DFT results

compound & space group & method & remark & enthalpy of formation [eV per atom] \\
\hline
MgZr2Ti & P4/mmm & MACE-MPA-0 (machine-learned potential) & - & -0.01 \\
rhombohedral Ta$_3$V$_3$RhNi & R3 & LAK & doubtful: it includes the strain energy of another functional's geometry & -0.17 \\
rhombohedral TiIr$_2$RhAl$_4$ & R-3m & hybrid DFT (HSE06) & not the ground state; doubtful: it includes the strain energy of another functional's geometry & -1.02 \\
cubic CaPtGe & P2$_1$3 & rev-vdW-DF2 & doubtful: it includes the strain energy of another functional's geometry & -0.84 \\
orthorhombic NbRu$_3$Ni$_2$Al$_4$ & Amm2 & hybrid DFT (HSE06) & doubtful: it includes the strain energy of another functional's geometry & -0.76 \\
cubic SrCaScCuO$_6$ & F-43m & MS2 & doubtful: it includes the strain energy of another functional's geometry & -2.10 \\
trigonal ZrW$_2$O$_8$ & P-3m1 & mBEEF & doubtful: it includes the strain energy of another functional's geometry & -2.70 \\
tetragonal Ca$_4$GeS$_5$ & I4 & PET-OMat-S (machine-learned potential) & - & -1.76 \\
PbZnTe2 & P3m1 & rVV10 & - & -0.23 \\
triclinic LaCoN$_3$ & P-1 & DFT (PBEsol) & - & -0.63 \\
orthorhombic Y$_2$LuSc$_3$Pd$_6$ & Immm & PET-OMAD-S (machine-learned potential) & - & -0.87 \\
tetragonal BaRuRhP$_2$ & I-4m2 & DFT (r2SCAN) & - & -1.13 \\
rhombohedral Y$_2$PtTe & R-3m & rMS-RPBEl & doubtful: it includes the strain energy of another functional's geometry & -1.28 \\
Nb2CuAl3 & P63/mmc & optB88-vdW & - & -0.39 \\
orthorhombic La$_3$PAs$_2$ & Immm & DFT (PBEsol) & - & -1.54 \\
monoclinic Ga$_2$BP$_3$ & Cm & r2SCAN+SOC & doubtful: it includes the strain energy of another functional's geometry & -0.34 \\